{"compound": "hydroxyl-terminated monoclinic HfO2(-111) with 2.3 terminal and 2.3 bridged OH per nm²", "system": "band of the O-H stretch of OH bonded to Hf (one mode per cell) at the reacting site before the step O-H* + MoF6 → O-MoF5* + HF, 1.3 nm² cell", "method": "PBEsol", "remark": "such values missed their lab check in r2SCAN+rVV10; other bonds also changed, which the equation doesn't show", "vibrational frequency in the harmonic approximation [1/cm]": 3704}
{"compound": "α-cristobalite SiO2(101) surface with 4.9 single silanol groups per nm²", "system": "band of the C-C stretch of CH3 bonded to C (mixed with the rock of CH3 bonded to C; one mode per cell) at the reacting site before the step O-Ru(EtCp)* + N2H4 → O-Ru(NHNH2)* + EtCpH (earlier: Ru(EtCp)(dmpd) binds at O-H and loses dmpd as Hdmpd; dmpd = 2,4-dimethylpentadienyl), 1.6 nm² cell", "method": "rev-vdW-DF2", "remark": "such values missed their lab check in r2SCAN+rVV10", "vibrational frequency in the harmonic approximation [1/cm]": 965}